Calculated properties

Crystal & Space group & System & Theory & Vacuum work function [eV] \\
\hline
(10$\bar{1}$0) hexagonal Nb$_{7}$Ru$_{6}$B$_{8}$ surface & P6/m & top layer Ru, then NbRu & r²SCAN & 4.16 \\
BaCu2Si & R-3m & (10-11) surface, ending in Cu over Ba & r²SCAN & 2.94 \\
(110) tetragonal Tb$_{5}$Tl$_{3}$ surface & I4/mcm & top layer 2 Tb, then Tl & r²SCAN & 3.19 \\
(001) orthorhombic SmRhZn surface & Pnma & top layer Zn, then Rh & r²SCAN & 3.92 \\
(001) monoclinic W$_{2}$NiP$_{3}$ surface & C2/m & top layer W, then P & r²SCAN & 3.94 \\
La2RhCuZn4 & Amm2 & (001) surface, ending in half a plane of La over La, 2 Zn and Rh & r²SCAN & 2.52 \\
(101) tetragonal GeSi$_{3}$ surface & P$\bar{4}$m2 & top layer GeSi, then 2 Si & r²SCAN & 5.13 \\
(001) tetragonal CuCr$_{2}$O$_{4}$ surface & I4$_{1}$/amd & top layer Cu, then Cr$_{2}$O$_{4}$ & r²SCAN & 4.42 \\
(100) orthorhombic CaY$_{3}$In$_{2}$ surface & Pmma & top layer half a plane of CaY, then Y$_{2}$In$_{2}$ & r²SCAN & 2.77 \\
(013) orthorhombic CoNiSi surface & Pnma & top layer CoNiSi, then CoNiSi & r²SCAN & 5.01 \\
(110) orthorhombic Zn$_{2}$NiO$_{4}$ surface & Imma & top layer Zn, then ZnNiO$_{4}$ & r²SCAN & 5.29 \\
Ti6AlSi & P-6m2 & (0001) surface, ending in Ti3Si over Ti3Al & r²SCAN & 4.23 \\